| Compound | Space group | System | Theory | Remark | Substitution energy [eV] |
|---|---|---|---|---|---|
| strontium vanadium nitride Sr$_{2}$VN$_{3}$ | C2/c | Ti substitutional on vanadium ($\mathrm{Ti_{V}}$), 1 in 4 | HSE | doubtful: it includes the strain energy of another functional's geometry | 1.54 |
| Al6 As1 P5 | C222 | Cd substitutional on Al ($\mathrm{Cd_{Al}}$) (next to 1 As and 3 P), 1 in 24 | mBEEF | doubtful: it includes the strain energy of another functional's geometry | 2.46 |
| orthorhombic BeSiN2 | Pna21 | Te substituting for Be, 1 in 8 | GGA-PBEsol | - | 9.97 |
| orthorhombic MgGeN$_{2}$ | - | Bi substitutional on Mg ($\mathrm{Bi_{Mg}}$), 1 in 8 | BEEF-vdW | doubtful: it includes the strain energy of another functional's geometry | 6.05 |
| Ge1 La6 Te5 | C2/m | Br substitutional on Te ($\mathrm{Br_{Te}}$) (site 3 of 3), 1 in 15 | r2SCAN+SOC | doubtful: it includes the strain energy of another functional's geometry | 0.44 |
| Zr3S2Se4 | P3m1 | Br substituting for Se (site 4 of 4), 1 in 16 | DFT-LDA | doubtful: it includes the strain energy of another functional's geometry | -0.72 |
| titanium platinum silicide TiPtSi | Pnma | Nb substitutional on Ti ($\mathrm{Nb_{Ti}}$), 1 in 8 | GGA-PBEsol | - | 0.59 |
| γ-InSe | R3m | Ga substituting for Se (site 2 of 2), 1 in 14 | PET-OMat-S+D3(BJ) (machine-learned potential) | - | 2.64 |
| calcium gallium oxide CaGa$_{4}$O$_{7}$ | C2/c | Sn substitutional on Ga ($\mathrm{Sn_{Ga}}$) (site 1 of 2), 1 in 8 | MACE-MPA-0 (machine-learned potential) | - | 1.73 |
| intermetallic NbPt$_{2}$ | Immm | In substitutional on Pt ($\mathrm{In_{Pt}}$), 1 in 18 | HSE | doubtful | 0.95 |
| intermetallic Ag$_{4}$Al$_{5}$ | P$\bar{1}$ | Pd substitutional on Ag ($\mathrm{Pd_{Ag}}$) (site 1 of 2), 1 in 16 | DFT-LDA | doubtful: it includes the strain energy of another functional's geometry | -1.38 |
| Hg6 S1 Se2 Te3 | P1 | P substitutional on Te ($\mathrm{P_{Te}}$) (site 1 of 3), 1 in 9 | r²SCAN | - | 0.98 |
| cubic SrTiO$_{3}$ | Pm$\bar{3}$m | W substitutional on Ti ($\mathrm{W_{Ti}}$), 1 in 8 | GGA-PBEsol | doubtful | 3.34 |
| Ba1 O9 Si4 | P$\bar{6}$c2 | Se substitutional on Si ($\mathrm{Se_{Si}}$) (6-fold site), 1 in 8 | r²SCAN | - | 8.63 |
| calcium tin fluoride Ca$_{3}$SnF$_{2}$ | Cmcm | Ag substitutional on Ca ($\mathrm{Ag_{Ca}}$) (4-fold site), 1 in 12 | GAM | doubtful: it includes the strain energy of another functional's geometry | 2.07 |
| tantalum selenide TaSe$_{2}$ | P$\bar{6}$m2 | Ga substitutional on Ta ($\mathrm{Ga_{Ta}}$) (site 3 of 3), 1 in 12 | rVV10 | - | 2.18 |
| intermetallic Ni$_{7}$Al | Fm$\bar{3}$m | Cd substitutional on Al ($\mathrm{Cd_{Al}}$), 1 in 4 | PET-OMat-S (machine-learned potential) | - | 2.43 |
| strontium zirconium oxide Sr$_{2}$Zr$_{3}$O$_{8}$ | C2/m | H substitutional on O ($\mathrm{H_{O}}$) (site 1 of 3), 1 in 16 | MACE-MPA-0 (machine-learned potential) | - | 4.66 |
| scandium zirconium fluoride ScZrF$_{6}$ | Fm$\bar{3}$m | Nb substitutional on Zr ($\mathrm{Nb_{Zr}}$), 1 in 4 | r²SCAN | - | 3.32 |
| Ge7 S3 Se2 Te2 | P1 | As substitutional on Te ($\mathrm{As_{Te}}$) (site 2 of 2), 1 in 4 | GGA-PBEsol | - | 0.28 |
| nickel boride Ni$_{3}$B | P1 | Cu substitutional on Ni ($\mathrm{Cu_{Ni}}$) (next to 3 B and 10 Ni), 1 in 24 | AM05 | doubtful: it includes the strain energy of another functional's geometry | 0.40 |
| magnesium scandium titanium sulfide Mg$_{2}$ScTi$_{3}$S$_{8}$ | R$\bar{3}$m | As substitutional on S ($\mathrm{As_{S}}$) (next to 1 Mg and 3 Ti), 1 in 16 | GGA-PBEsol | - | 1.72 |
| titanium hafnium tantalum selenide TiHf$_{2}$TaSe$_{8}$ | C2/m | Sb substitutional on Se ($\mathrm{Sb_{Se}}$) (next to 1 Hf and 2 Ta), 1 in 24 | MACE-MPA-0 (machine-learned potential) | doubtful: it includes the strain energy of another functional's geometry | 1.87 |
| Cr4ZnC2P | P-6m2 | Cd substituting for Zn, 1 in 4 | GGA-PBEsol | doubtful: the cells may be in different spin or electronic states, so their differences needn't come from the stated change | 0.36 |